Q: What does DFT-PBEsol give for sphalerite-type GaN with Ca and Ge occupying 12.5% and 12.5% of the cation sublattice, respectively (stress-free, one quasi-random Ga36Ca6Ge6N48 cell) (remark: not checked against measurements)?
A: The relative energy with respect to the wurtzite phase is 2.1 meV per formula unit.

Task: estimate the r2SCAN+rVV10 result for zb-AlN with 4.17% As on the anion sublattice (stress-free, Al48N46As2 cell) (remark: not checked against measurements).
Answer: relative energy with respect to the wurtzite phase 55.4 meV per formula unit

Q: What does r2SCAN+rVV10 give for Ce-doped zinc-blende Zn0.67Mg0.33O (4.17% of cation sites) with 4.17% compensating cation vacancies (stress-free, one quasi-random Zn28Mg16Ce2O48 cell) (remark: not checked against measurements)?
A: The relative energy with respect to the wurtzite phase is 26.4 meV per formula unit.

Task: estimate the DFT-PBEsol result for zinc blende AlN with Zn on 25% of the cation sites and Ge on 25% of the cation sites (stress-free, one quasi-random Al24Zn12Ge12N48 cell) (remark: not checked against measurements).
Answer: relative energy with respect to the wurtzite phase 6.5 meV per formula unit

Task: estimate the DFT (LDA) result for Al-doped zinc-blende Zn0.67Mg0.33O (8.33% of cation sites) with 4.17% compensating cation vacancies (stress-free, one quasi-random Zn26Mg16Al4O48 cell) (remark: not checked against measurements).
Answer: relative energy with respect to the wurtzite phase 31.8 meV per formula unit

Task: estimate the DFT-PBEsol result for sphalerite-type ZnO with Na and B occupying 16.7% and 16.7% of the cation sublattice, respectively (stress-free, one quasi-random Zn32Na8B8O48 cell) (remark: not checked against measurements).
Answer: relative energy with respect to the wurtzite phase 7.2 meV per formula unit

Q: What does r2SCAN+rVV10 give for rock salt ZnO with Ge on 2.08% of the cation sites and compensating vacancies on 2.08% of the cation sites (stress-free, one quasi-random Zn46GeO48 cell) (remark: this method missed its lab check)?
A: The relative energy with respect to the wurtzite phase is 112.4 meV per formula unit.

Q: What does HSE06 on r2SCAN+rVV10 geometries give for sphalerite-type ZnO with Li and Al occupying 25% and 25% of the cation sublattice, respectively (stress-free, one quasi-random Zn24Li12Al12O48 cell) (remark: not checked against measurements)?
A: The relative energy with respect to the wurtzite phase is 13.9 meV per formula unit.

Q: What does HSE06 on r2SCAN+rVV10 geometries give for AlN:Ga,Y (8.33 and 8.33 cat%, respectively), layered hexagonal structure with the layers fixed flat (stress-free, one quasi-random Al40Ga4Y4N48 cell) (remark: not checked against measurements)?
A: The relative energy with respect to the wurtzite phase is 242.8 meV per formula unit.

Task: estimate the DFT-r2SCAN result for rock salt GaN with Li on 2.08% of the cation sites and Ti on 4.17% of the cation sites (stress-free, one quasi-random Ga45Ti2LiN48 cell) (remark: the same calculation in r2SCAN+rVV10 missed its lab check).
Answer: relative energy with respect to the wurtzite phase 838.0 meV per formula unit

Task: estimate the DFT-r2SCAN result for zinc blende GaN with Mg on 12.5% of the cation sites and W on 4.17% of the cation sites (stress-free, one quasi-random Ga40Mg6W2N48 cell) (remark: not checked against measurements).
Answer: relative energy with respect to the wurtzite phase 18.1 meV per formula unit

Task: estimate the DFT-r2SCAN result for lithium-substituted zincblende Zn0.67Mg0.33O with a cation-site dopant fraction of 8.33% balanced by vacancies at 4.17% of the oxygen positions (stress-free, one quasi-random Zn28Mg16Li4O46 cell) (remark: not checked against measurements).
Answer: relative energy with respect to the wurtzite phase 35.8 meV per formula unit